Task: estimate the r2SCAN on r2SCAN+rVV10 geometries result for a surface Ta atom (bonded to 5 N, and to Cl of the adsorbate; 0.6 Å below the adsorbate-free surface's top heavy atom; one of 2 alike) beside intact adsorbed AlCl3 on bare, distorted (100) surface of cubic TaN (adsorbed at a surface density of 0.65 × 10¹⁴ per cm²) (remark: the thin slab distorts; the surface is metastable, as it has a lower form).
Answer: Bader charge of Ta (ground state) 1.71 e and Bader charge of Ta (with the core hole, counting its charge) 1.21 e

Task: estimate the rev-vdW-DF2 result for one Ta atom on free-standing monolayer 1H-TaS2 with one Ta vacancy (relaxed adsorption geometry).
Answer: Bader charge of Ta 1.77 e, Hirshfeld moment of Ta 0.00 μB, net spin moment 0 μB, shortest Ta-S distance 2.47 Å and shortest Ta-Ta distance 3.34 Å

Q: What does r2SCAN+rVV10 give for one Ta atom on free-standing monolayer 1H-WS2 with one S vacancy in the upper face (where it lands from below)?
A: The Bader charge of Ta is 0.96 e, the Hirshfeld moment of Ta is 2.78 μB, the net spin moment is 5 μB, the shortest Ta-S distance is 2.40 Å and the shortest Ta-W distance is 3.06 Å.

Task: estimate the r2SCAN meta-GGA result for Ta on Ir's site at the intrinsic stacking fault on (111) in Ir (Fm-3m).
Answer: Bader charge of Ta (on the site nearest the fault plane) 1.76 e, distance from Ta to its nearest atom (on the site nearest the fault plane) 2.71 Å, Bader charge of Ta (far from the fault) 1.76 e, distance from Ta to its nearest atom (far from the fault) 2.712 Å and relaxation volume (far from the fault) 2.8 Å³